First-principles data

Ag2PdCd [P4/mmm] | r2SCAN meta-GGA | V/N 17.1 Å^3/atom
ZrNbNO3 [P2_1], neutral N-site vacancy, vs. pure elements, 24 atoms/cell | MACE-MPA-0 (machine-learned potential) | formation enthalpy 2.61 eV
Hf3Ta2NbC6 [P-1], neutral Ta vacancy, 24-atom cell | HISS | mean density of states in a window of roughly ±0.4 eV centred on E_F 0.149 states/eV per atom
Ti3ZnN [P6_3/mmc] | PET-OMAD-S (machine-learned potential) | V/N 13.3 Å^3/atom